DFT results

We ran LAK on r2SCAN geometries on a Ga atom (bonded to 4 O; 3.46 Å from the defect) at an O vacancy holding two H (charge +2; as one H on metal and a hydroxyl; the missing O was bonded to 3 Ga; nearest metals Ga at 1.9 Å, Ga at 2.3 Å, Ga at 2.5 Å, Ga at 2.7 Å and Ga at 2.9 Å) in amorphous Ga2O3 (remark: such values missed their lab check; a learned potential made the glass) and found that its quadrupole interaction constant C_Q of the ⁷¹Ga nucleus is 20.8 MHz.